Computed values

crystal; system; theory; remark; Hirshfeld charge on the Rh in the product [e]
oxidative addition reaction Rh(Me-amd)(CO)2(g) + HI(g) → RhH(Me-amd)I(CO)2(g); Me-amd: N,N'-dimethylacetamidinate; ωB97X-D3(BJ); the path may end in a higher isomer of the product; 0.35